First-principles data

| Crystal | Method | Remark | Mass density (ρ) [g/cm3] | E [GPa] | Average coordination number | Mean bond length [Å] | Formation energy [eV atom⁻¹] |
|---|---|---|---|---|---|---|---|
| silicon-arsenic-antimony-selenium glass (9 at.% Si, 21 at.% As, 40 at.% Sb and 30 at.% Se) | r²SCAN+rVV10 | a learned potential made the glass | 5.064 | 25.7 | 2.87 | 2.618 | -0.0594 |